Calculations on ZrCrCu6 in Pmm2 with PBE (remark: doubtful) yield a density of states within about 0.2 eV of the Fermi level of 0.593 states/eV per atom and a largest spin moment on one atom of 3.191 μB.
Calculations on AuIn2Sn2 in C2/c ([001] axis strained uniaxially by +1.2%) with PBE yield a density of states within about 0.2 eV of the Fermi level of 0.471 states/eV per atom and a uniaxial stress, positive in tension of 0.377 GPa.
With PBE, we obtain for Ni2HgGe in Fm-3m a density of states within about 0.2 eV of the Fermi level of 0.549 states/eV per atom and a mean Fermi velocity of 5.330 10⁵ m/s.
With PBEsol, we obtain for FePd2Ni3 in P4mm (in the unit cell of FeCo2Ni3) a density of states within about 0.2 eV of the Fermi level of 1.216 states/eV per atom, a spin polarisation near the Fermi level of -57.13 % and a largest spin moment on one atom of 2.474 μB.
Calculations on Ti3CoPd2Ge3 in Amm2 (+0.75% shear strain between [010] and [001]) with PBE yield a density of states within about 0.2 eV of the Fermi level of 0.778 states/eV per atom, an energy relative to the unstrained cell of 0.186 meV/atom and a shear stress of 0.533 GPa.
Calculations on PdAuSn6Bi2 in P2 (ε_biax = +2.4% in the (100) plane, all other strains zero) with LAK (remark: doubtful) yield a density of states within about 0.2 eV of the Fermi level of 0.356 states/eV per atom.
Calculations on a 2D slab of TaMoS4 with PBEsol yield a density of states within about 0.2 eV of the Fermi level of 0.442 states/eV per atom.
Calculations on Ir2Cu in I4/mcm (in the unit cell of Al2Cu) with r2SCAN+rVV10 yield a density of states within about 0.2 eV of the Fermi level of 1.566 states/eV per atom.
Calculations on Zr2V3W4Mo in Cmm2 ([010] axis strained uniaxially by +3%) with PBEsol yield a density of states within about 0.2 eV of the Fermi level of 0.920 states/eV per atom, an energy relative to the unstrained cell of 9.143 meV/atom and a uniaxial stress, positive in tension of 6.500 GPa.
Calculations on α-Al with r2SCAN+SOC yield a density of states within about 0.2 eV of the Fermi level of 0.361 states/eV per atom and a mean Fermi velocity of 15.23 10⁵ m/s.
With PBEsol, we obtain for Ru2PtNiAl4 in P4/mmm a density of states within about 0.2 eV of the Fermi level of 0.281 states/eV per atom.
Calculations on NiRu2 in I4/mmm with LAK yield a density of states within about 0.2 eV of the Fermi level of 1.155 states/eV per atom and a mean Fermi velocity of 3.939 10⁵ m/s.
Calculations on AlCu in R-3m (ε_biax = +1% in the (10-10) plane, all other strains zero) with r2SCAN yield a density of states within about 0.2 eV of the Fermi level of 0.301 states/eV per atom.
With PBE, we obtain for TaNb2B2 in P4/mbm a density of states within about 0.2 eV of the Fermi level of 0.275 states/eV per atom.
With PBEsol, we obtain for Fe2NiPtB4 in Pm ((001)-plane biaxial strain: -1%) a density of states within about 0.2 eV of the Fermi level of 0.380 states/eV per atom, a spin polarisation near the Fermi level of -37.10 %, a largest spin moment on one atom of 0.627 μB, an energy relative to the unstrained cell of 1.568 meV/atom and a mean in-plane stress, positive in tension of -2.967 GPa.
Calculations on Ge2SbGaTe5 in P3m1 ((0001)-plane biaxial strain: -0.8%) with r2SCAN yield a density of states within about 0.2 eV of the Fermi level of 0.275 states/eV per atom.